{"compound": "Fe12CoNi3", "space_group": "Pm-3m", "method": "r²SCAN", "mixing enthalpy with respect to Fm-3m Fe3Co and Fm-3m Fe3Ni [meV/atom]": -8.795, "Poisson's ratio (Voigt–Reuss–Hill average)": 0.275, "longitudinal wave velocity of the polycrystalline aggregate [km s⁻¹]": 6.359, "transverse acoustic velocity v_T in polycrystalline form [km s⁻¹]": 3.541, "Debye temperature from elastic constants [K]": 519.4}